DD-PBE0 on HSE06 geometries run on polar orthorhombic hafnia (Pca2₁), Zr_Hf–Si_Hf center, charge -1, spin 1/2, about C1 symmetry, nucleus: Hf with 7 O at 2.11 to 2.25 Å, 3.28 Å from the atom with the most spin (remark: the electron may be partly the host's own; the isotropic part lacks core polarization) finished: isotropic ¹⁷⁷Hf hyperfine coupling a = 11.0 MHz, axial ¹⁷⁷Hf hyperfine coupling b (A∥ = a + 2b) = 0.81 MHz